Computed values

Within r2SCAN+rVV10, Al(NMe2)3 adsorbed on Si(100)-(2×1), with one H on each dimer atom (coverage 0.85 per nm², reacted: AlC6H19N3 (with H from the surface, on Si)) (remark: not checked against measurements; counts from the monomer, though the vapour can be largely dimers; other products may be lower) is found to have an energy of reactive adsorption from the gas phase, negative for exothermic adsorption of -1.45 eV.

O3 adsorbed on α-cristobalite SiO2(101) with 4.9 Si-CH3 per nm² (coverage 0.61 per nm², reacted: CH3O3 (with CH3 from the surface, on Si)) was studied in HSE06-D3//r2SCAN+rVV10 (remark: not checked against measurements; other products may be lower), where its energy of reactive adsorption from the gas phase, negative for exothermic adsorption equals -2.91 eV.